At the HSE06 level, a Si dangling bond (backed by two Si and one O) with added NH2 near the interface of SiO2 on Si0.75Ge0.25(001) strained to Si (d_int = 0.8 Å (in Si0.75Ge0.25, from interface #2)) (remark: one site in one model; the site was built around H, so may be tight; a lower structure may be missing; its depth differs with its charge; not checked against measurements) shows a ΔE of passivation with N2 and H2 molecular references at E_F = E_midgap(Si0.75Ge0.25), negative = exothermic of -1.55 eV and a passivation energy ΔE_pass with NH3 as precursor and 1/2 H2 as by-product (negative = exothermic), E_F at midgap of Si0.75Ge0.25 of -0.44 eV.